Relaxed structures from a DFT study of N on O's site next to Zr on Ga's site in Ga2O3 (C2/m)

They can include metastable forms and reference structures, such as a clean host or a free molecule. Learned potentials proposed many of the starting structures, and made any amorphous part.

A periodic cell (Ga67NO101Zr, charge +2), relaxed in HSE06:
170
Lattice="-3.3664 -4.563 -11.2802 -1.3865 -12.168 5.6401 -10.8923 6.084 -5.6401" pbc="T T T"
Ga -13.57 1.515 -15.267
O -13.073 -4.586 -13.474
O -13.106 -1.523 -13.491
O -13.096 1.525 -13.498
Ga -10.206 -3.053 -12.945
Ga -10.197 -0.02 -12.949
O -9.215 -4.573 -12.655
O -9.209 -1.538 -12.659
Ga -13.43 -6.093 -12.304
Ga -13.396 -3.055 -12.33
Ga -13.41 0.004 -12.333
O -5.408 -4.575 -11.653
O -11.542 0.007 -11.651
O -11.531 -6.11 -11.593
O -11.543 -3.045 -11.64
O -13.594 -7.614 -10.883
O -7.454 -6.092 -10.944
O -13.575 -4.594 -10.892
O -7.462 -3.057 -10.924
O -13.589 -1.522 -10.923
Ga -11.72 -10.648 -10.218
Ga -11.721 -7.606 -10.197
Ga -5.564 -6.091 -10.24
Ga -11.716 -4.564 -10.201
Ga -5.575 -3.054 -10.234
Ga -11.712 -1.521 -10.233
Ga -11.726 1.52 -10.235
O -9.79 1.525 -9.956
O -3.653 -6.094 -9.923
O -9.808 -4.532 -9.928
O -9.803 -1.514 -9.919
Ga -8.82 -9.181 -9.722
O -9.787 -7.611 -9.721
Ga -8.823 -6.04 -9.722
Ga -8.804 -3.022 -9.629
Ga -8.815 -0.006 -9.629
O -12.062 -12.169 -9.081
O -5.925 -7.612 -9.056
O -5.915 -4.58 -9.082
O -12.052 -3.038 -9.065
O -5.922 -1.534 -9.077
O -12.042 0.012 -9.078
O -11.94 3.086 -9.089
O -11.991 -9.111 -9.009
O -11.99 -6.106 -8.998
O -8.345 -12.223 -7.861
O -8.363 -9.251 -7.923
O -8.366 -5.962 -7.921
O -8.351 -2.989 -7.851
O -8.357 0.032 -7.857
Ga -5.45 -13.691 -7.292
Ga -5.429 -10.666 -7.303
Ga -5.303 -7.616 -7.327
Ga -5.46 -4.566 -7.308
Ga -11.595 -3.025 -7.291
Ga -5.484 -1.521 -7.299
Ga -11.594 0.009 -7.299
Ga -11.577 3.055 -7.287
Ga -11.638 -9.161 -7.217
Ga -11.642 -6.053 -7.209
O -4.446 -12.182 -7.002
O -10.591 -10.663 -7.006
O -4.412 -9.164 -7.005
O -4.427 -6.059 -7.012
O -10.599 -4.549 -6.991
O -4.492 -3.041 -7.01
O -10.605 -1.507 -7.007
O -10.604 1.53 -7.016
O -10.581 4.573 -7.037
Zr -8.567 -7.607 -6.807
Ga -8.682 -13.736 -6.694
Ga -8.672 -10.76 -6.683
Ga -8.686 -4.454 -6.676
Ga -2.598 -3.056 -6.711
Ga -8.698 -1.474 -6.686
Ga -8.701 1.54 -6.699
N -10.731 -7.605 -6.393
O -6.797 -13.702 -6.002
O -6.784 -10.663 -6.015
O -13.019 -9.139 -5.985
O -6.681 -7.613 -6.022
O -13.023 -6.065 -5.978
O -6.8 -4.56 -6.007
O -6.818 -1.51 -5.995
O -6.827 1.548 -6.022
O -8.845 -12.185 -5.277
O -8.765 -9.176 -5.273
O -8.77 -6.041 -5.263
O -2.716 -4.557 -5.273
O -8.858 -3.029 -5.262
O -2.794 -1.518 -5.275
O -8.863 0.011 -5.277
O -8.856 3.054 -5.307
O -11.015 -7.602 -4.922
Ga -6.951 -12.193 -4.587
Ga -13.264 -7.601 -4.641
Ga -6.976 -3.024 -4.583
Ga -6.994 0.01 -4.584
Ga -6.968 3.043 -4.603
Ga -6.892 -9.17 -4.549
Ga -6.902 -6.043 -4.538
O -5.052 -15.219 -4.271
O -5.045 -12.174 -4.266
O -5.009 -9.136 -4.272
O -5.021 -6.087 -4.266
O -11.179 -4.554 -4.297
O -5.077 -3.056 -4.255
O -11.19 -1.512 -4.26
O -5.09 0.012 -4.271
O -11.18 1.524 -4.259
Ga -4.07 -13.699 -3.97
Ga -4.039 -10.665 -3.975
Ga -10.124 -9.193 -4.039
Ga -4.027 -7.61 -3.981
Ga -10.125 -6.003 -4.023
Ga -4.053 -4.556 -3.985
Ga -10.206 -3.021 -3.96
Ga -4.135 -1.516 -3.977
Ga -10.195 0.002 -3.964
Ga -10.18 3.039 -3.989
O -7.269 -7.608 -3.455
O -7.294 -10.664 -3.428
O -7.303 -4.548 -3.409
O -7.31 -1.519 -3.419
O -7.323 1.532 -3.437
O -9.794 -9.078 -2.272
O -9.782 -6.106 -2.254
O -3.621 -13.688 -2.193
O -3.602 -10.648 -2.199
O -3.585 -7.607 -2.206
O -3.578 -4.555 -2.218
O -9.727 -3.053 -2.189
O -3.594 -1.529 -2.228
O -3.583 1.494 -2.222
Ga -6.83 -7.598 -1.662
Ga -6.849 -10.64 -1.648
Ga -6.836 -4.555 -1.637
Ga -6.851 -1.523 -1.647
O -5.882 -12.168 -1.366
O -5.851 -9.122 -1.38
O -5.84 -6.075 -1.382
O -11.982 -4.561 -1.368
O -5.857 -3.037 -1.3
Ga -3.991 -12.154 -1.061
Ga -3.919 -6.087 -1.067
Ga -3.92 -3.044 -1.07
Ga -3.928 -0.012 -1.067
Ga -3.938 -9.123 -1.045
Ga -10.071 -7.596 -1.042
Ga -10.08 -4.559 -1.031
O -2.049 -9.13 -0.358
O -8.197 -7.598 -0.39
O -2.043 -6.079 -0.363
O -2.037 -3.039 -0.362
O -8.18 -4.567 -0.334
O -4.086 -4.562 0.337
O -4.12 -10.641 0.376
O -4.095 -7.604 0.36
O -10.231 -6.068 0.359
Ga -2.21 -7.605 1.049
Ga -2.195 -4.571 1.044
Ga -2.23 -10.636 1.05
O -6.444 -6.122 1.34
O -6.451 -9.132 1.359
Ga -5.441 -7.633 1.646
Ga -5.47 -10.65 1.655
O -2.435 -12.203 2.191
O -2.536 -9.131 2.211
O -2.541 -6.083 2.208
Ga -2.074 -12.164 3.993

A periodic cell (Ga67NO101Zr, charge +1, net moment 1 μB), relaxed in HSE06:
170
Lattice="-3.3664 -4.563 -11.2802 -1.3865 -12.168 5.6401 -10.8923 6.084 -5.6401" pbc="T T T"
Ga -13.559 1.518 -15.259
O -13.081 -4.576 -13.487
O -13.112 -1.521 -13.487
O -13.085 1.53 -13.488
Ga -10.199 -3.059 -12.942
Ga -10.201 -0.029 -12.946
O -9.209 -4.577 -12.65
O -9.209 -1.543 -12.65
Ga -13.438 -6.088 -12.326
Ga -13.413 -3.052 -12.333
Ga -13.412 0.01 -12.327
O -11.539 -6.101 -11.633
O -5.408 -4.57 -11.642
O -11.545 -3.044 -11.648
O -11.542 -0.006 -11.646
O -13.608 -7.609 -10.915
O -7.455 -6.09 -10.935
O -13.597 -4.569 -10.923
O -7.461 -3.051 -10.916
O -13.598 -1.52 -10.923
Ga -11.729 -10.667 -10.245
Ga -11.735 -7.606 -10.23
Ga -5.564 -6.087 -10.231
Ga -11.724 -4.547 -10.241
Ga -5.568 -3.051 -10.232
Ga -11.714 -1.511 -10.234
Ga -11.718 1.528 -10.227
O -3.654 -6.09 -9.909
O -9.813 -4.53 -9.929
O -9.801 -1.508 -9.912
O -9.796 1.529 -9.924
O -9.802 -7.606 -9.772
Ga -8.828 -9.173 -9.711
Ga -8.828 -6.04 -9.712
Ga -8.808 -3.02 -9.623
Ga -8.815 0.009 -9.618
O -12.061 -12.182 -9.078
O -12.07 -9.148 -9.095
O -12.071 -6.064 -9.092
O -5.906 -4.571 -9.076
O -12.058 -3.028 -9.077
O -5.911 -1.53 -9.074
O -12.05 0.011 -9.075
O -12.032 3.055 -9.069
O -5.921 -7.607 -9.049
O -8.326 -9.247 -7.925
O -8.328 -5.963 -7.925
O -8.35 -12.21 -7.849
O -8.352 -2.999 -7.847
O -8.346 0.022 -7.848
Ga -5.451 -13.691 -7.298
Ga -5.449 -10.659 -7.301
Ga -11.676 -9.184 -7.31
Ga -5.318 -7.607 -7.313
Ga -11.678 -6.028 -7.306
Ga -5.455 -4.557 -7.301
Ga -11.6 -3.014 -7.302
Ga -5.461 -1.52 -7.298
Ga -11.594 0.015 -7.299
Ga -11.588 3.049 -7.291
O -4.46 -12.174 -7.009
O -10.606 -10.669 -7.025
O -4.428 -9.159 -7.01
N -10.708 -7.605 -6.982
O -4.429 -6.054 -7.01
O -10.612 -4.541 -7.023
O -4.472 -3.039 -7.005
O -10.603 -1.502 -7.011
O -10.601 1.53 -7.009
O -10.594 4.568 -7.027
Zr -8.587 -7.605 -6.8
Ga -8.683 -13.726 -6.686
Ga -8.7 -10.74 -6.668
Ga -8.707 -4.47 -6.668
Ga -2.566 -3.043 -6.682
Ga -8.693 -1.482 -6.685
Ga -8.689 1.535 -6.689
O -6.795 -13.697 -6
O -6.8 -10.65 -6.006
O -12.973 -9.151 -5.984
O -6.67 -7.606 -5.992
O -12.978 -6.052 -5.983
O -6.805 -4.563 -6.006
O -6.802 -1.517 -6
O -6.802 1.526 -6.002
O -8.849 -12.181 -5.271
O -8.821 -9.155 -5.261
O -8.823 -6.054 -5.261
O -2.711 -4.564 -5.275
O -8.855 -3.029 -5.271
O -2.72 -1.519 -5.272
O -8.852 0.006 -5.277
O -8.848 3.042 -5.287
Ga -6.948 -12.187 -4.586
Ga -13.115 -7.6 -4.593
Ga -6.955 -3.026 -4.594
Ga -6.965 0.003 -4.59
Ga -6.962 3.034 -4.595
Ga -6.917 -9.163 -4.547
Ga -6.922 -6.051 -4.547
O -11.153 -7.598 -4.388
O -5.043 -15.216 -4.266
O -5.038 -12.173 -4.267
O -5.021 -9.139 -4.262
O -5.027 -6.081 -4.26
O -11.185 -4.556 -4.281
O -5.048 -3.045 -4.261
O -11.186 -1.516 -4.269
O -5.054 -0.002 -4.267
O -11.182 1.524 -4.261
Ga -4.057 -13.697 -3.972
Ga -4.036 -10.662 -3.975
Ga -10.197 -9.127 -3.984
Ga -4.04 -7.609 -3.982
Ga -10.199 -6.068 -3.982
Ga -4.045 -4.558 -3.982
Ga -10.205 -3.035 -3.972
Ga -4.065 -1.52 -3.983
Ga -10.194 0.001 -3.976
Ga -10.182 3.04 -3.986
O -7.287 -10.667 -3.423
O -7.278 -7.606 -3.447
O -7.287 -4.543 -3.424
O -7.297 -1.522 -3.433
O -7.305 1.517 -3.433
O -3.596 -13.689 -2.196
O -3.591 -10.652 -2.198
O -9.739 -9.113 -2.218
O -3.593 -7.608 -2.206
O -9.737 -6.083 -2.215
O -3.587 -4.561 -2.209
O -9.734 -3.045 -2.203
O -3.59 -1.529 -2.214
O -3.587 1.502 -2.211
Ga -6.835 -7.601 -1.658
Ga -6.842 -1.527 -1.662
Ga -6.837 -10.648 -1.644
Ga -6.836 -4.556 -1.65
O -5.857 -12.171 -1.364
O -5.85 -9.123 -1.377
O -5.846 -6.078 -1.378
O -11.987 -4.563 -1.371
O -5.852 -3.04 -1.316
Ga -10.073 -7.6 -1.05
Ga -3.925 -6.09 -1.061
Ga -3.921 -3.045 -1.064
Ga -3.924 -0.01 -1.06
Ga -3.955 -12.166 -1.037
Ga -3.935 -9.127 -1.045
Ga -10.077 -4.562 -1.046
O -2.048 -9.116 -0.363
O -8.187 -7.605 -0.374
O -2.045 -6.076 -0.363
O -8.178 -4.558 -0.356
O -2.04 -3.041 -0.351
O -4.091 -4.56 0.344
O -4.112 -10.634 0.368
O -4.099 -7.599 0.363
O -10.243 -6.09 0.352
Ga -2.207 -7.604 1.045
Ga -2.199 -4.566 1.049
Ga -2.219 -10.64 1.052
O -6.449 -6.118 1.348
O -6.44 -9.135 1.369
Ga -5.452 -10.653 1.66
Ga -5.441 -7.627 1.656
O -2.527 -12.17 2.208
O -2.544 -9.123 2.207
O -2.54 -6.082 2.205
Ga -2.083 -12.165 3.985

A periodic cell (Ga67NO101Zr), relaxed in HSE06:
170
Lattice="-3.3664 -4.563 -11.2802 -1.3865 -12.168 5.6401 -10.8923 6.084 -5.6401" pbc="T T T"
Ga -13.562 -1.518 -15.252
Ga -13.567 1.514 -15.25
O -13.097 -4.56 -13.49
O -13.105 -1.521 -13.48
O -13.121 1.504 -13.477
Ga -10.202 -3.04 -12.941
Ga -10.2 -0.001 -12.939
O -9.22 -4.564 -12.652
O -9.215 -1.52 -12.646
Ga -13.44 -6.079 -12.329
Ga -13.438 -3.047 -12.33
Ga -13.451 -0.012 -12.316
O -11.553 -6.08 -11.644
O -5.426 -4.568 -11.609
O -11.548 -3.044 -11.645
O -11.545 -0.014 -11.639
O -13.602 -7.601 -10.911
O -7.471 -6.089 -10.918
O -13.604 -4.561 -10.93
O -7.462 -3.041 -10.912
O -13.604 -1.526 -10.915
Ga -11.716 -10.646 -10.229
Ga -11.713 -7.602 -10.223
Ga -5.59 -6.087 -10.213
Ga -11.709 -4.573 -10.232
Ga -5.585 -3.041 -10.216
Ga -11.706 -1.547 -10.236
Ga -11.701 1.457 -10.237
O -9.798 -7.61 -9.912
O -3.664 -6.088 -9.921
O -9.792 -4.563 -9.918
O -9.791 -1.528 -9.909
O -9.779 1.519 -9.899
Ga -8.812 -9.128 -9.623
Ga -8.817 -6.087 -9.621
Ga -8.804 -3.048 -9.617
Ga -8.799 -0.013 -9.619
O -12.061 -12.163 -9.067
O -12.055 -9.128 -9.074
O -5.917 -7.61 -9.068
O -12.03 -6.085 -9.081
O -5.926 -4.568 -9.065
O -12.045 -3.054 -9.08
O -5.895 -1.514 -9.07
O -12.037 -0.036 -9.069
O -12.045 2.93 -9.01
O -8.343 -12.174 -7.85
O -8.344 -9.133 -7.851
O -8.335 -6.089 -7.855
O -8.325 -3.041 -7.849
O -8.334 -0.004 -7.846
Ga -5.449 -10.652 -7.308
Ga -11.575 -9.13 -7.309
Ga -5.453 -7.615 -7.296
Ga -11.616 -6.069 -7.279
Ga -5.469 -4.574 -7.294
Ga -11.574 -3.047 -7.308
Ga -5.431 -1.51 -7.291
Ga -11.582 -0.017 -7.294
Ga -11.578 3.001 -7.234
O -4.46 -12.17 -7.022
O -10.593 -10.653 -7.008
O -4.46 -9.132 -7.019
O -10.594 -7.608 -7.011
O -4.472 -6.091 -7.009
O -10.572 -4.555 -7.03
O -4.485 -3.058 -7.01
O -10.583 -1.528 -7.016
O -10.58 1.493 -6.984
O -10.607 4.556 -7.039
Ga -8.684 -13.692 -6.687
Ga -8.677 -10.655 -6.695
Ga -8.688 -7.607 -6.703
Ga -8.682 -4.565 -6.701
Ga -2.584 -3.063 -6.695
Ga -8.671 -1.525 -6.691
Ga -8.669 1.507 -6.674
O -6.793 -13.696 -6.015
O -6.79 -10.655 -6.01
O -12.935 -9.181 -6.022
O -6.801 -7.609 -6.009
N -12.975 -6.027 -6.01
O -6.806 -4.569 -6
O -6.785 -1.514 -6.002
O -6.787 1.522 -5.999
O -8.843 -12.174 -5.277
O -8.831 -9.144 -5.285
O -8.834 -6.082 -5.292
O -2.71 -4.586 -5.267
O -8.848 -3.031 -5.277
O -8.842 0.003 -5.275
O -8.853 3.047 -5.27
O -2.813 -1.62 -5.246
Ga -6.955 -12.169 -4.599
Ga -6.955 -9.124 -4.601
Ga -6.956 -6.085 -4.602
Ga -6.986 -3.05 -4.59
Ga -6.965 0.007 -4.592
Ga -6.962 3.047 -4.586
Zr -13.105 -7.535 -4.544
O -5.056 -15.224 -4.271
O -5.043 -12.169 -4.284
O -5.054 -9.108 -4.3
O -5.051 -6.084 -4.272
O -5.09 -3.076 -4.253
O -11.175 -1.508 -4.276
O -5.061 0.017 -4.26
O -11.185 1.527 -4.267
O -11.073 -7.608 -4.216
O -11.155 -4.561 -4.237
Ga -4.069 -13.699 -3.993
Ga -4.074 -10.633 -4.02
Ga -10.119 -9.163 -3.956
Ga -4.057 -7.601 -3.981
Ga -10.112 -6.047 -3.957
Ga -4.059 -4.569 -3.976
Ga -10.19 -3.026 -3.974
Ga -4.152 -1.537 -3.962
Ga -10.191 0.01 -3.983
O -7.29 -10.645 -3.436
O -7.319 -7.602 -3.442
O -7.334 -4.574 -3.432
O -7.294 -1.518 -3.435
O -7.309 1.527 -3.431
O -3.64 -10.582 -2.253
O -3.638 -13.715 -2.213
O -9.718 -9.136 -2.178
O -3.613 -7.585 -2.208
O -9.722 -6.077 -2.175
O -3.61 -4.557 -2.201
O -9.723 -3.032 -2.2
O -3.608 -1.526 -2.207
O -3.616 1.519 -2.199
Ga -6.824 -10.644 -1.658
Ga -6.859 -7.591 -1.666
Ga -6.852 -4.558 -1.663
Ga -6.849 -1.518 -1.657
O -5.82 -12.158 -1.367
O -5.871 -9.103 -1.376
O -5.864 -6.076 -1.374
O -5.861 -3.04 -1.373
O -11.971 -4.54 -1.337
Ga -3.881 -12.117 -1.122
Ga -3.957 -9.1 -1.047
Ga -10.072 -7.605 -1.029
Ga -3.946 -6.075 -1.045
Ga -10.063 -4.546 -1.032
Ga -3.948 -3.042 -1.04
Ga -3.943 0 -1.046
O -2.039 -9.067 -0.39
O -8.189 -7.597 -0.354
O -2.042 -6.07 -0.368
O -8.185 -4.558 -0.354
O -2.052 -3.043 -0.346
O -4.133 -10.569 0.361
O -4.104 -7.58 0.36
O -10.247 -6.088 0.373
O -4.102 -4.56 0.363
Ga -2.185 -10.611 0.95
Ga -2.201 -7.592 1.032
Ga -2.21 -4.563 1.051
O -6.447 -9.113 1.385
O -6.437 -6.082 1.375
Ga -5.445 -10.632 1.66
Ga -5.445 -7.601 1.656
O -2.515 -9.122 2.176
O -2.545 -6.082 2.2
O -2.598 -12.079 2.332
Ga -2.088 -9.124 3.955
Ga -2.069 -12.139 4.087

A periodic cell (Ga67NO101Zr, charge +2), relaxed in DD-r2SCAN (26.5% exact exchange):
170
Lattice="-3.3153 -4.5262 -11.2031 -1.3831 -12.0698 5.6015 -10.7797 6.0349 -5.6015" pbc="T T T"
Ga -13.408 1.503 -15.161
O -12.914 -4.549 -13.382
O -12.949 -1.51 -13.399
O -12.938 1.514 -13.405
Ga -10.09 -3.03 -12.857
Ga -10.081 -0.022 -12.861
O -9.101 -4.537 -12.572
O -9.095 -1.527 -12.575
Ga -13.278 -6.045 -12.22
Ga -13.245 -3.031 -12.244
Ga -13.258 0.005 -12.247
O -5.333 -4.537 -11.569
O -11.409 -3.021 -11.557
O -11.408 0.007 -11.568
O -11.395 -6.062 -11.51
O -7.365 -6.043 -10.873
O -7.373 -3.033 -10.853
O -13.442 -1.509 -10.852
O -13.446 -7.553 -10.813
O -13.429 -4.556 -10.823
Ga -11.593 -10.564 -10.15
Ga -5.494 -6.042 -10.168
Ga -5.504 -3.028 -10.165
Ga -11.583 -1.508 -10.164
Ga -11.597 1.507 -10.164
Ga -11.59 -7.545 -10.129
Ga -11.587 -4.525 -10.134
O -3.602 -6.045 -9.85
O -9.699 -4.492 -9.859
O -9.681 1.514 -9.888
O -9.693 -1.501 -9.848
Ga -8.713 -9.111 -9.655
Ga -8.716 -5.987 -9.656
O -9.673 -7.55 -9.632
Ga -8.697 -2.995 -9.562
Ga -8.708 -0.005 -9.563
O -11.94 -12.072 -9.019
O -11.87 -9.038 -8.951
O -5.862 -7.55 -8.99
O -5.847 -4.541 -9.02
O -11.93 -3.012 -9.003
O -5.857 -1.521 -9.015
O -11.919 0.012 -9.016
O -11.815 3.062 -9.026
O -11.87 -6.056 -8.941
O -8.249 -9.194 -7.875
O -8.253 -5.896 -7.872
O -8.243 -12.128 -7.807
O -8.248 -2.961 -7.797
O -8.255 0.033 -7.804
Ga -5.368 -10.581 -7.253
Ga -5.239 -7.554 -7.275
Ga -5.399 -4.528 -7.258
Ga -5.423 -1.507 -7.251
Ga -5.389 -13.579 -7.242
Ga -11.526 -9.092 -7.173
Ga -11.53 -5.998 -7.165
Ga -11.477 -2.999 -7.242
Ga -11.476 0.01 -7.25
Ga -11.459 3.031 -7.236
O -4.387 -12.084 -6.957
O -10.476 -10.578 -6.963
O -4.353 -9.091 -6.959
O -4.369 -6.007 -6.967
O -4.434 -3.014 -6.965
O -10.489 -1.494 -6.962
O -10.489 1.518 -6.97
O -10.467 4.536 -6.989
O -10.485 -4.512 -6.948
Zr -8.476 -7.546 -6.777
Ga -2.559 -3.03 -6.662
Ga -8.604 1.53 -6.654
Ga -8.584 -13.626 -6.647
Ga -8.575 -10.676 -6.637
Ga -8.589 -4.415 -6.63
Ga -8.602 -1.46 -6.639
N -10.627 -7.543 -6.359
O -6.718 -13.592 -5.957
O -6.703 -10.58 -5.969
O -6.602 -7.551 -5.977
O -6.72 -4.519 -5.961
O -6.738 -1.496 -5.95
O -6.747 1.536 -5.978
O -12.882 -9.066 -5.94
O -12.887 -6.013 -5.933
O -8.763 3.03 -5.275
O -8.753 -12.089 -5.244
O -8.674 -9.105 -5.243
O -8.68 -5.988 -5.234
O -2.682 -4.521 -5.239
O -8.766 -3.002 -5.23
O -2.756 -1.505 -5.242
O -8.772 0.013 -5.245
O -10.905 -7.54 -4.884
Ga -6.876 -12.093 -4.556
Ga -13.12 -7.539 -4.61
Ga -6.902 -3 -4.553
Ga -6.919 0.01 -4.555
Ga -6.895 3.018 -4.573
Ga -6.82 -9.095 -4.521
Ga -6.83 -5.996 -4.512
O -11.066 -4.517 -4.267
O -4.996 -15.096 -4.238
O -4.989 -12.075 -4.233
O -4.955 -9.062 -4.24
O -4.966 -6.038 -4.234
O -5.021 -3.031 -4.221
O -11.077 -1.499 -4.228
O -5.034 0.012 -4.239
O -11.068 1.513 -4.226
Ga -10.018 -9.115 -4.013
Ga -3.974 -7.548 -3.953
Ga -10.02 -5.957 -3.997
Ga -4.002 -4.52 -3.957
Ga -4.08 -1.504 -3.95
Ga -10.068 3.015 -3.961
Ga -4.017 -13.588 -3.943
Ga -3.988 -10.578 -3.948
Ga -10.096 -2.996 -3.933
Ga -10.085 0.003 -3.936
O -7.226 -10.577 -3.405
O -7.202 -7.546 -3.432
O -7.234 -4.511 -3.387
O -7.241 -1.507 -3.397
O -7.254 1.519 -3.413
O -9.69 -9.003 -2.258
O -3.571 -13.577 -2.178
O -3.553 -10.562 -2.184
O -3.537 -7.546 -2.191
O -9.678 -6.057 -2.24
O -3.529 -4.518 -2.203
O -9.62 -3.029 -2.175
O -3.544 -1.518 -2.213
O -3.534 1.481 -2.208
Ga -6.765 -7.536 -1.653
Ga -6.784 -10.554 -1.638
Ga -6.771 -4.518 -1.629
Ga -6.786 -1.511 -1.639
O -5.821 -12.069 -1.36
O -5.789 -9.048 -1.374
O -5.778 -6.026 -1.376
O -11.862 -4.523 -1.361
O -5.796 -3.013 -1.29
Ga -3.948 -12.055 -1.051
Ga -3.876 -6.038 -1.059
Ga -3.877 -3.019 -1.062
Ga -3.885 -0.012 -1.059
Ga -3.895 -9.049 -1.037
Ga -9.972 -7.534 -1.035
Ga -9.979 -4.522 -1.024
O -2.025 -9.055 -0.352
O -8.114 -7.536 -0.385
O -2.019 -6.029 -0.356
O -2.013 -3.014 -0.354
O -8.095 -4.528 -0.328
O -4.048 -4.525 0.331
O -4.083 -10.554 0.37
O -4.057 -7.542 0.354
O -10.136 -6.019 0.353
Ga -2.21 -10.548 1.044
Ga -2.19 -7.542 1.041
Ga -2.177 -4.533 1.038
O -6.387 -6.075 1.331
O -6.394 -9.059 1.352
Ga -5.415 -10.564 1.644
Ga -5.385 -7.573 1.636
O -2.419 -12.104 2.177
O -2.521 -9.056 2.197
O -2.525 -6.034 2.193
Ga -2.064 -12.065 3.966

A periodic cell (Ga67NO101Zr, charge +1, net moment 1 μB), relaxed in DD-r2SCAN (26.5% exact exchange):
170
Lattice="-3.3153 -4.5262 -11.2031 -1.3831 -12.0698 5.6015 -10.7797 6.0349 -5.6015" pbc="T T T"
Ga -13.4 1.506 -15.153
O -12.926 -4.539 -13.395
O -12.958 -1.508 -13.395
O -12.929 1.52 -13.395
Ga -10.087 -3.035 -12.854
Ga -10.089 -0.031 -12.858
O -9.099 -4.541 -12.566
O -9.099 -1.531 -12.566
Ga -13.29 -6.039 -12.241
Ga -13.264 -3.027 -12.248
Ga -13.263 0.011 -12.242
O -5.335 -4.533 -11.558
O -11.415 -3.018 -11.565
O -11.412 -0.005 -11.562
O -11.407 -6.052 -11.549
O -7.369 -6.041 -10.863
O -13.453 -4.532 -10.853
O -13.456 -1.507 -10.852
O -13.464 -7.548 -10.844
O -7.375 -3.028 -10.844
Ga -11.605 -10.582 -10.177
Ga -11.609 -7.544 -10.16
Ga -5.497 -6.037 -10.16
Ga -11.599 -4.508 -10.173
Ga -5.499 -3.025 -10.162
Ga -11.589 -1.498 -10.164
Ga -11.592 1.516 -10.156
O -9.708 -4.49 -9.86
O -9.69 1.516 -9.853
O -3.606 -6.04 -9.836
O -9.695 -1.495 -9.842
O -9.694 -7.545 -9.693
Ga -8.727 -9.103 -9.647
Ga -8.727 -5.987 -9.648
Ga -8.704 -2.994 -9.556
Ga -8.711 0.009 -9.551
O -11.943 -12.085 -9.016
O -11.952 -9.076 -9.036
O -5.861 -7.545 -8.983
O -11.953 -6.014 -9.033
O -5.842 -4.532 -9.013
O -11.94 -3.002 -9.015
O -5.849 -1.517 -9.011
O -11.931 0.011 -9.012
O -11.913 3.03 -9.004
O -8.223 -9.188 -7.877
O -8.225 -5.899 -7.877
O -8.252 -12.114 -7.795
O -8.254 -2.972 -7.793
O -8.247 0.023 -7.795
Ga -5.392 -10.574 -7.251
Ga -11.568 -9.116 -7.264
Ga -5.255 -7.545 -7.261
Ga -11.57 -5.972 -7.26
Ga -5.398 -4.518 -7.251
Ga -11.486 -2.987 -7.253
Ga -5.392 -13.581 -7.248
Ga -5.404 -1.506 -7.249
Ga -11.479 0.016 -7.249
Ga -11.473 3.025 -7.24
O -4.404 -12.076 -6.964
O -10.496 -10.583 -6.981
O -4.372 -9.086 -6.964
O -4.373 -6.001 -6.964
O -10.502 -4.503 -6.979
O -4.417 -3.012 -6.959
O -10.491 -1.489 -6.965
O -10.488 1.519 -6.963
O -10.482 4.531 -6.98
N -10.608 -7.544 -6.947
Zr -8.494 -7.544 -6.768
Ga -8.589 -13.616 -6.638
Ga -8.607 -10.655 -6.623
Ga -8.615 -4.431 -6.623
Ga -2.531 -3.017 -6.633
Ga -8.6 -1.469 -6.638
Ga -8.595 1.523 -6.642
O -6.719 -13.587 -5.955
O -6.723 -10.566 -5.96
O -6.728 -4.523 -5.96
O -6.727 -1.503 -5.955
O -6.726 1.513 -5.957
O -12.84 -9.077 -5.937
O -6.592 -7.544 -5.945
O -12.844 -6.002 -5.936
O -8.76 3.018 -5.254
O -8.76 -12.084 -5.238
O -8.732 -9.084 -5.231
O -8.735 -6.001 -5.231
O -2.68 -4.527 -5.242
O -8.766 -3.002 -5.238
O -2.689 -1.506 -5.238
O -8.764 0.007 -5.244
Ga -6.877 -12.088 -4.555
Ga -12.983 -7.538 -4.559
Ga -6.885 -3.002 -4.564
Ga -6.895 0.003 -4.559
Ga -6.892 3.009 -4.565
Ga -6.848 -9.089 -4.517
Ga -6.852 -6.002 -4.518
O -11.044 -7.536 -4.346
O -4.99 -15.092 -4.233
O -4.986 -12.075 -4.234
O -4.969 -9.066 -4.228
O -4.976 -6.032 -4.226
O -11.076 -4.518 -4.248
O -4.996 -3.02 -4.228
O -11.076 -1.503 -4.237
O -5.003 -0.003 -4.234
O -11.073 1.513 -4.228
Ga -10.09 -9.053 -3.957
Ga -3.992 -7.548 -3.954
Ga -10.093 -6.018 -3.953
Ga -3.996 -4.521 -3.953
Ga -4.016 -1.508 -3.955
Ga -10.074 3.017 -3.959
Ga -4.006 -13.586 -3.943
Ga -3.986 -10.576 -3.947
Ga -10.098 -3.009 -3.944
Ga -10.088 0.002 -3.948
O -7.222 -10.581 -3.399
O -7.214 -7.544 -3.424
O -7.222 -4.506 -3.401
O -7.232 -1.51 -3.41
O -7.24 1.505 -3.408
O -3.549 -13.577 -2.18
O -3.545 -10.567 -2.183
O -9.635 -9.04 -2.203
O -3.548 -7.547 -2.191
O -9.632 -6.032 -2.2
O -3.542 -4.524 -2.193
O -9.63 -3.02 -2.188
O -3.545 -1.517 -2.198
O -3.543 1.49 -2.195
Ga -6.781 -1.515 -1.653
Ga -6.776 -10.561 -1.634
Ga -6.774 -7.539 -1.648
Ga -6.775 -4.519 -1.641
O -5.799 -12.072 -1.357
O -5.792 -9.049 -1.371
O -5.788 -6.029 -1.371
O -11.87 -4.526 -1.364
O -5.793 -3.016 -1.308
Ga -3.886 -6.041 -1.053
Ga -3.881 -3.02 -1.055
Ga -3.884 -0.01 -1.052
Ga -3.916 -12.068 -1.027
Ga -3.896 -9.053 -1.036
Ga -9.976 -7.539 -1.044
Ga -9.979 -4.525 -1.038
O -2.027 -9.042 -0.356
O -8.108 -7.544 -0.368
O -2.024 -6.027 -0.357
O -8.097 -4.52 -0.349
O -2.019 -3.016 -0.343
O -10.151 -6.041 0.345
O -4.057 -4.523 0.339
O -4.078 -10.547 0.363
O -4.065 -7.537 0.357
Ga -2.203 -10.553 1.046
Ga -2.191 -7.542 1.038
Ga -2.184 -4.529 1.043
O -6.396 -6.071 1.34
O -6.386 -9.062 1.363
Ga -5.4 -10.567 1.65
Ga -5.389 -7.567 1.646
O -2.517 -12.071 2.195
O -2.533 -9.048 2.194
O -2.528 -6.033 2.19
Ga -2.076 -12.067 3.959
